r2SCAN predicts that an O atom (bonded to 4 In; to 3 In without the defect; 3.73 Å from the defect) at an O vacancy with one H 3.7 Å away (charge -1; as H on metal; the missing O was bonded to 2 In and 1 Ga; the metals nearest to the vacant site are In at 2.0 Å, In at 2.0 Å, In at 3.4 Å, In at 3.4 Å and In at 3.5 Å) in amorphous indium gallium oxide with an atomic In:Ga ratio of 3:1 (remark: such values missed their lab check; a learned potential made the glass; metals trap two of the electrons, and in HSE06 such forms are almost never as stable as charge +1) has a ¹⁷O quadrupole coupling constant (C_Q) of -1.33 MHz and a quadrupole asymmetry parameter η of 0.36.
HSE06 predicts that O_i point defect near the interface of a-Al2O3 on a-SiO2 (4.7 Å into the amorphous Al2O3 from interface 1, bonded to 2 Al + 1 O at charge +1, bonded to 3 Al at charge -2) (remark: one site in one model; includes a wider rearrangement of the stack; the defect moves or rebonds away from this site; not converged with the cell's size; its depth differs with its charge; this method missed its lab check; includes rebonding) has an offset ΔQ of the potential energy minima in the configuration coordinate diagram, 0/-2 of 12.0 amu^½ Å.